Calculated properties

With HSE06 on r2SCAN+rVV10 geometries, we obtain for antipolar orthorhombic (Pbca) ZrO2 with Sc on 3.12% of the cation sites and Ta on 3.12% of the cation sites (stress-free, one quasi-random Zr30ScTaO64 cell) (remark: not checked against measurements) an energy relative to the polar orthorhombic Pca2_1 phase of -7.4 meV per formula unit. With r2SCAN+rVV10, we obtain for (Y, Nb):HfO2, antipolar orthorhombic Pbca, Y/(all cations) = 3.12%, Nb/(all cations) = 3.12% (stress-free, Hf30YNbO64 SQS supercell, one configuration) (remark: not checked against measurements) an energy relative to the polar orthorhombic Pca2_1 phase of -19.6 meV per formula unit. Calculations on tetragonal (P42/nmc) HfO2 with Lu on 6.25% of the cation sites and Ta on 6.25% of the cation sites (stress-free, one quasi-random Hf28Lu2Ta2O64 cell) with DFT (PBEsol) (remark: the same calculation in r2SCAN+rVV10 missed its lab check; the tetragonal cell is distorted, and is tetragonal only on average) yield an energy relative to the polar orthorhombic Pca2_1 phase of 61.4 meV per formula unit. Calculations on t-phase (P42/nmc) Hf0.5Zr0.5O2 with Si dopants on 6.25% of cation sites and non-charge-compensating vacancies on 3.12% of O sites (stress-free, Hf15Zr15Si2O62 SQS supercell, one configuration) with r2SCAN+rVV10 (remark: this method missed its lab check; the polar phase is strongly distorted; the tetragonal cell is distorted, and is tetragonal only on average) yield an energy relative to the polar orthorhombic Pca2_1 phase of -8.9 meV per formula unit. With r2SCAN+rVV10, we obtain for tetragonal (P42/nmc) ZrO2 with La on 6.25% of the cation sites and compensating vacancies on 1.56% of the O sites (stress-free, one quasi-random Zr30La2O63 cell) (remark: this method missed its lab check) an energy relative to the polar orthorhombic Pca2_1 phase of 0.3 meV per formula unit. Calculations on monoclinic (P21/c) Hf0.5Zr0.5O2 with Si on 9.38% of the cation sites (stress-free, one quasi-random Zr15Hf14Si3O64 cell) with r2SCAN+rVV10 (remark: not checked against measurements; the monoclinic phase is strongly distorted) yield an energy relative to the polar orthorhombic Pca2_1 phase of -46.6 meV per formula unit. With r2SCAN meta-GGA, we obtain for non-polar orthorhombic (Pbcn) Hf0.5Zr0.5O2 with In on 12.5% of the cation sites and Ta on 12.5% of the cation sites (stress-free, one quasi-random Hf12Zr12In4Ta4O64 cell) (remark: not checked against measurements) an energy relative to the polar orthorhombic Pca2_1 phase of -2.5 meV per formula unit. With r2SCAN meta-GGA, we obtain for N-doped antipolar Pbca ZrO2 (3.12% of anion sites) with charge-compensating vacancies on 1.56% of the O sites (unstrained Zr32O61N2 supercell) (remark: not checked against measurements) an energy relative to the polar orthorhombic Pca2_1 phase of -7.4 meV per formula unit. With DFT (PBEsol), we obtain for antipolar orthorhombic (Pbca) ZrO2 with Y on 12.5% of the cation sites and compensating vacancies on 3.12% of the O sites, with the dopants clustered on neighbouring sites (unstrained Zr28Y4O62 supercell) (remark: not checked against measurements; the polar phase is strongly distorted) an energy relative to the polar orthorhombic Pca2_1 phase of -3.2 meV per formula unit. Calculations on monoclinic P21/c ZrO2 with 6.25% Y substitution on the cation sublattice and, on the O sublattice, 1.56% charge-compensating plus 3.12% uncompensated vacancies (stress-free, Zr30Y2O61 SQS supercell, one configuration) with r2SCAN+rVV10 (remark: not checked against measurements) yield an energy relative to the polar orthorhombic Pca2_1 phase of -13.4 meV per formula unit. Calculations on (La, Ta)-codoped t-ZrO2 (P42/nmc) with dopants on 3.12% and 3.12% of cation sites, respectively (stress-free, Zr30LaTaO64 SQS supercell, one configuration) with r2SCAN meta-GGA (remark: the same calculation in r2SCAN+rVV10 missed its lab check) yield an energy relative to the polar orthorhombic Pca2_1 phase of 25.7 meV per formula unit. Calculations on monoclinic (P21/c) Hf0.5Zr0.5O2 with La on 6.25% of the cation sites and Ta on 6.25% of the cation sites (stress-free, one quasi-random Hf14Zr14La2Ta2O64 cell) with DFT (PBEsol) (remark: not checked against measurements) yield an energy relative to the polar orthorhombic Pca2_1 phase of -37.5 meV per formula unit. Calculations on antipolar orthorhombic (Pbca) Hf0.5Zr0.5O2 with Cd on 6.25% of the cation sites and compensating vacancies on 3.12% of the O sites (stress-free, one quasi-random Hf15Zr15Cd2O62 cell) with HSE06 on r2SCAN+rVV10 geometries (remark: not checked against measurements) yield an energy relative to the polar orthorhombic Pca2_1 phase of -13.8 meV per formula unit. Calculations on Yb-doped antipolar orthorhombic Pbca HfO2 with 12.5% Yb on the cation sites and 3.12% charge-compensating O vacancies on the O sites (stress-free, Hf28Yb4O62 SQS supercell, one configuration) with DFT-LDA (remark: not checked against measurements) yield an energy relative to the polar orthorhombic Pca2_1 phase of -3.4 meV per formula unit. With DFT-LDA, we obtain for t-phase (P42/nmc) ZrO2 with Sn dopants on 3.12% of cation sites and non-charge-compensating vacancies on 3.12% of O sites (stress-free, Zr31SnO62 SQS supercell, one configuration) (remark: the same calculation in r2SCAN+rVV10 missed its lab check) an energy relative to the polar orthorhombic Pca2_1 phase of -11.9 meV per formula unit. With r2SCAN+rVV10, we obtain for ZrO2 in the tetragonal P42/nmc structure with Al replacing 12.5% of the cations, charge-balanced by vacancies on 3.12% of the O sites (stress-free, Zr28Al4O62 SQS supercell, one configuration) (remark: this method missed its lab check; the polar phase is strongly distorted; the tetragonal cell is distorted, and is tetragonal only on average) an energy relative to the polar orthorhombic Pca2_1 phase of -36.6 meV per formula unit. Calculations on Y,Ti-codoped t-ZrO2 (P42/nmc) with 6.25% Y and 3.12% Ti on the cation sublattice and 1.56% of O sites vacant for charge compensation (stress-free, Zr29Y2TiO63 SQS supercell, one configuration) with DFT-LDA (remark: the same calculation in r2SCAN+rVV10 missed its lab check) yield an energy relative to the polar orthorhombic Pca2_1 phase of -31.3 meV per formula unit. Calculations on O-deficient Si-doped monoclinic ZrO2 (P21/c), 3.12% of cations replaced by Si and 3.12% of O sites vacant without charge compensation (stress-free, Zr31SiO62 SQS supercell, one configuration) with HSE06 on r2SCAN+rVV10 geometries (remark: not checked against measurements) yield an energy relative to the polar orthorhombic Pca2_1 phase of -59.6 meV per formula unit. With DFT (PBEsol), we obtain for vacancy-compensated antipolar Pbca-ZrO2 (12.5 cation% Y, 6.25 cation% Ce, 3.12% of O sites vacant) (stress-free, Zr26Y4Ce2O62 SQS supercell, one configuration) (remark: not checked against measurements; the polar phase is strongly distorted; the antipolar phase is strongly distorted) an energy relative to the polar orthorhombic Pca2_1 phase of 1.5 meV per formula unit. With r2SCAN meta-GGA, we obtain for manganese-doped Hf0.5Zr0.5O2, monoclinic P21/c polymorph, 9.38% cation-site substitution, 4.69% of O sites vacant as compensation (stress-free, Zr15Hf14Mn3O61 SQS supercell, one configuration) (remark: not checked against measurements) an energy relative to the polar orthorhombic Pca2_1 phase of -45.9 meV per formula unit. With r2SCAN meta-GGA, we obtain for P21/c monoclinic HfO2 with 12.5% Al and 6.25% Ti cation-site substitution and 3.12% compensating O-site vacancies (stress-free, Hf26Al4Ti2O62 SQS supercell, one configuration) (remark: not checked against measurements; the polar phase is strongly distorted) an energy relative to the polar orthorhombic Pca2_1 phase of -72.1 meV per formula unit. Calculations on (La, Ta)-codoped t-Hf0.5Zr0.5O2 (P42/nmc) with dopants on 12.5% and 12.5% of cation sites, respectively (stress-free, Hf12Zr12La4Ta4O64 SQS supercell, one configuration) with HSE06 on r2SCAN+rVV10 geometries (remark: the same calculation in r2SCAN+rVV10 missed its lab check; the polar phase is strongly distorted; the tetragonal cell is distorted, and is tetragonal only on average) yield an energy relative to the polar orthorhombic Pca2_1 phase of -20.5 meV per formula unit. Calculations on tetragonal (P42/nmc) HfO2 with Al on 12.5% of the cation sites and compensating vacancies on 3.12% of the O sites, with the dopants filling adjacent cation planes in turn, normal to the polar phase's a axis (unstrained Hf28Al4O62 supercell) with r2SCAN meta-GGA (remark: the same calculation in r2SCAN+rVV10 missed its lab check; the tetragonal cell is distorted, and is tetragonal only on average) yield an energy relative to the polar orthorhombic Pca2_1 phase of 14.9 meV per formula unit. With DFT-LDA, we obtain for tetragonal (P42/nmc) ZrO2 with Ce on 12.5% of the cation sites, with the dopants filling adjacent cation planes in turn, normal to the polar phase's b axis (stress-free, Zr28Ce4O64 cell) (remark: the same calculation in r2SCAN+rVV10 missed its lab check) an energy relative to the polar orthorhombic Pca2_1 phase of -14.7 meV per formula unit. With r2SCAN meta-GGA, we obtain for P21/c monoclinic Hf0.5Zr0.5O2 with 6.25% Ga and 6.25% Sc cation-site substitution and 3.12% compensating O-site vacancies (stress-free, Hf14Zr14Ga2Sc2O62 SQS supercell, one configuration) (remark: not checked against measurements; a more distorted form of the stress-free polar phase is lower) an energy relative to the polar orthorhombic Pca2_1 phase of -50.3 meV per formula unit. With r2SCAN meta-GGA, we obtain for Hf0.5Zr0.5O2, antipolar o-phase (Pbca), Ge on 3.12% of cation sites, 1.56% of O sites vacant and uncompensated (stress-free, Zr16Hf15GeO63 SQS supercell, one configuration) (remark: not checked against measurements) an energy relative to the polar orthorhombic Pca2_1 phase of -4.7 meV per formula unit. Calculations on O-deficient Si-doped monoclinic ZrO2 (P21/c), 6.25% of cations replaced by Si and 1.56% of O sites vacant without charge compensation (stress-free, Zr30Si2O63 SQS supercell, one configuration) with HSE06 on r2SCAN+rVV10 geometries (remark: not checked against measurements) yield an energy relative to the polar orthorhombic Pca2_1 phase of -57.3 meV per formula unit. Calculations on Ca-Ta co-doped m-ZrO2 (P21/c), 3.12 cat% Ca and 6.25 cat% Ta (stress-free, Zr29Ta2CaO64 SQS supercell, one configuration) with HSE06 on r2SCAN+rVV10 geometries (remark: not checked against measurements) yield an energy relative to the polar orthorhombic Pca2_1 phase of -58.9 meV per formula unit. With r2SCAN+rVV10, we obtain for monoclinic (P21/c) HfO2 with Ti on 18.8% of the cation sites (stress-free, one quasi-random Hf26Ti6O64 cell) (remark: not checked against measurements) an energy relative to the polar orthorhombic Pca2_1 phase of -59.0 meV per formula unit. Calculations on ZrO2 in the tetragonal P42/nmc structure with Cd replacing 3.12% of the cations, charge-balanced by vacancies on 1.56% of the O sites (stress-free, Zr31CdO63 SQS supercell, one configuration) with r2SCAN meta-GGA (remark: the same calculation in r2SCAN+rVV10 missed its lab check) yield an energy relative to the polar orthorhombic Pca2_1 phase of 21.5 meV per formula unit. With HSE06 on r2SCAN+rVV10 geometries, we obtain for antipolar orthorhombic (Pbca) ZrO2 with Ba on 6.25% of the cation sites and compensating vacancies on 3.12% of the O sites (stress-free, one quasi-random Zr30Ba2O62 cell) (remark: not checked against measurements) an energy relative to the polar orthorhombic Pca2_1 phase of -17.3 meV per formula unit. With HSE06 on r2SCAN+rVV10 geometries, we obtain for antipolar o-Hf0.5Zr0.5O2 (Pbca) doped with 6.25 cat.% V and with N on 3.12% of the anion sites (stress-free, Hf15Zr15V2O62N2 SQS supercell, one configuration) (remark: not checked against measurements) an energy relative to the polar orthorhombic Pca2_1 phase of 4.5 meV per formula unit.